Simulation summary

HfZrNb2Si2 [I4mm]
functional: HSE06
DOS within ~0.2 eV of EF: 0.386 states/eV per atom

CoMoP2 [P63/mmc], (10-10) surface, 14.2 Å film
functional: r²SCAN
DOS within ~0.2 eV of EF: 0.526 states/eV per atom

Mo4Cr5 [I4/mmm]
functional: HSEsol
DOS within ~0.2 eV of EF: 0.428 states/eV per atom

In8Al, film, in (100) orientation,, around 10 angstroms thick, outermost indium swapped out for cadmium
functional: PBEsol
DOS within ~0.2 eV of EF: 0.384 states/eV per atom